Simulation summary

1. PF2/Ir(111): rev-vdW-DF2 nearest surface Ir distance from adsorbate P 2.23 angstrom, intra-adsorbate F–P bond length 1.59 angstrom
2. PH3* on Si-terminated IrSi(011) (setting with b < a < c): rev-vdW-DF2 nearest surface Ir distance from adsorbate P 2.26 angstrom, longest P-H bond length in the adsorbate 1.43 angstrom